Within DFT-r2SCAN, S substituting for Si at the (114)[1-10] symmetric tilt grain boundary in C11b WSi2 (one solute atom per 0.82 nm²) (remark: not checked against measurements) is found to have a lowest segregation energy, referenced to a substitutional site in bulk WSi$_{2}$ (negative values favour segregation) of -1.58 eV.